Calculated properties

* V_O in low-density a-InGaZnO4 (4.75 g/cm³), sample #4 (168 atoms), Fermi level at the CBM, relative to ½O2: r²SCAN (remark: a learned potential made the glass; not checked against measurements) formation energy at the most stable site in charge state +2 2.51 eV